DFT results

r2SCAN run on YTa3O9 (Pmc2_1, No. 26), neutral vacancy on the O sublattice, at the O-rich extreme finished: E_f = 6.36 eV
r2SCAN run on wolframite-type ScTaO4, neutral vacancy on the O sublattice, at the O-rich extreme finished: E_f = 6.57 eV